First-principles data

According to r²SCAN+rVV10, the Cr(110)–monolayer α-In2Se3 (tetrahedral In down) interface (remark: the sheet didn't stay whole) has a work of separation without relaxation of 5.48 J m⁻², a height of the monolayer above the substrate surface of 1.86 Å, a work function Φ of the contact of 5.01 eV and a sheet-induced vacuum level shift of 0.491 eV.